{"compound": "Cd2LuSbO6", "space_group": "C2/m", "system": "on the lattice of Ca2LuSbO6", "method": "PBEsol", "average electron effective mass [m_0]": 0.22}
{"compound": "SrTiV2O8", "space_group": "P-3m1", "system": "+3.6% biaxial strain in the (11-20) plane", "method": "PBEsol", "V/N [Å^3/atom]": 15.1}
{"compound": "BaBiF6", "space_group": "R-3m", "method": "r2SCAN", "density of states N(E) averaged over approximately E_F ± 0.2 eV [states/eV per atom]": 0.456}
{"compound": "FeSi", "space_group": "Pm-3m", "method": "r2SCAN", "density of states N(E) averaged over approximately E_F ± 0.2 eV [states/eV per atom]": 0.284}
{"compound": "Ba2VO3H", "space_group": "Immm", "system": "at 3 GPa", "method": "r2SCAN", "total magnetic moment per atom [μ_B/atom]": 0.00}
{"compound": "Cu2SiSe3", "space_group": "Cc", "method": "PET-OMat-S (machine-learned potential)", "V/N [Å^3/atom]": 21.3}
{"compound": "ZrOTe", "space_group": "P6_3mc", "method": "r2SCAN+D3(BJ)", "formation energy from the elements [eV per atom]": -2.20}
{"compound": "BaEuAg2Cu2Ge4", "space_group": "C222", "system": "+1% uniaxial strain along [001]", "method": "HISS", "total magnetic moment per atom [μ_B/atom]": 0.70}
{"compound": "Lu2AuCu", "space_group": "Pmc21", "method": "HSE06", "V/N [Å^3/atom]": 21.9}
{"compound": "Mo2VTe6", "space_group": "C2/m", "method": "HSE06", "theoretical band gap [eV]": 0.00}
{"compound": "Pd3Ni2", "space_group": "C2/c", "system": "spins alternating (001) planes", "method": "r2SCAN", "density of states N(E) averaged over approximately E_F ± 0.2 eV [states/eV per atom]": 1.044, "largest atomic spin magnetic moment [Bohr magnetons]": 1.046, "energy with respect to the ferromagnetically initialized state [meV per Ni atom]": 84.10}
{"compound": "FeAu4PdSb", "space_group": "P4/mmm", "method": "MACE-MPA-0 (machine-learned potential)", "remark": "not the ground state", "VRH shear modulus G [GPa]": 24.00, "E_Hill [GPa]": 66.53, "C11 [GPa]": 124.2, "C12 [GPa]": 78.31, "C13 [GPa]": 87.44, "C33 [GPa]": 120.5}
{"compound": "CaHgSn", "space_group": "P6_3/mmc", "method": "SG4", "V/N [Å^3/atom]": 25.7}
{"compound": "Zr2AgNi3In2", "space_group": "P-4m2", "system": "-1.5% uniaxial strain along [001]", "method": "PET-OMat-S (machine-learned potential)", "V/N [Å^3/atom]": 16.7}
{"compound": "Gd2Ni2In", "space_group": "P4/mbm", "method": "HSE06", "V/N [Å^3/atom]": 20.4}
{"compound": "SnO", "space_group": "Pmn2_1", "method": "r2SCAN+D3(BJ)", "directional harmonic mean hole mass ⟨1/m_h*⟩⁻¹ [m_0]": 0.722}
{"compound": "MgZnO2", "space_group": "R-3m", "method": "LDA", "V/N [Å^3/atom]": 9.4}
{"compound": "C5H7Cl2N5", "space_group": "Pnma", "method": "HSE06+D3", "theoretical band gap [eV]": 3.98}
{"compound": "HfV2C2", "space_group": "C2/m", "system": "C2/m order", "method": "RPA@r2SCAN", "formation energy from the elements [eV per atom]": -0.54}
{"compound": "YSe", "space_group": "Fm-3m", "system": "on the lattice of YS", "method": "r2SCAN", "C44 [GPa]": 18.68, "ν (Hill average)": 0.336}
{"compound": "LaRhH6", "space_group": "R-3m", "method": "optB86b-vdW", "theoretical smallest direct gap [eV]": 2.277}
{"compound": "CsRbPdC2", "space_group": "P3m1", "method": "HISS+SOC", "theoretical band gap [eV]": 2.86}
{"compound": "Rb2NaTa3O9", "space_group": "P-3m1", "method": "vdW-DF-C09", "theoretical smallest direct gap [eV]": 2.204}
{"compound": "CoZr4N5", "space_group": "I4/m", "system": "spins ferromagnetic", "method": "OFR2", "density of states N(E) averaged over approximately E_F ± 0.4 eV [states/eV per atom]": 0.279, "electron spin polarization in an energy window around E_F [%]": -7.85, "largest atomic spin magnetic moment [Bohr magnetons]": 2.043}